Computed values

Compound	Symmetry	Case	Method	Defect formation energy [eV]
AlB2-type VB2	-	point defect Va_B^×, B-rich limit	r²SCAN	0.76
La8PTe4S3	R-3m	point defect v_P^×, P-rich limit	r2SCAN+rVV10	4.77
tetragonal MnFeAs	P4/nmm	point defect v_As^×, As-rich limit	r²SCAN	2.08
Ca2PdGe3	P6/mmm	neutral Ca vacancy, site 1a at 0 0 0, Ca-rich	r²SCAN	3.56
orthorhombic Ni2Ge	-	point defect v_Ni^×, Ni-rich growth conditions, 4c site at fractional coordinates (0.17, 0.25, 0.56)	r²SCAN	0.49
β-Ga2Se3	-	point defect v_Se^×, 4a site (0.13, 0.41, 0.36), Se-rich conditions	r²SCAN	1.69
Y4AsSe3	Pm-3m	point defect v_Se^×, Se-rich limit	r²SCAN	4.35
Bi2(SeO3)2(SeO4)	C2/c	point defect v_O^×, Wyckoff site 8f, x = 0.09, y = 0.01, z = 0.3, O-rich chemical potential	r²SCAN	0.83
intermetallic Y3Ag2Al7	R-3m	point defect v_Y^×, Y-rich growth conditions, 6c site at fractional coordinates (0, 0, 0.14)	r²SCAN	3.04
titanium fluoride (TiF3)	C2/c	point defect v_F^×, Wyckoff site 8f, x = 0.2, y = 0.05, z = 0.24, F-rich chemical potential	r2SCAN+U	6.18
Ho3Pt2Ga9	Immm	neutral Ga vacancy, site 2d at 0.5 0 0.5, Ga-rich	r²SCAN	0.75
gallium ruthenium oxide (GaRuO4)	P2_1/c	point defect v_Ga^×, Ga-rich limit	r²SCAN	7.48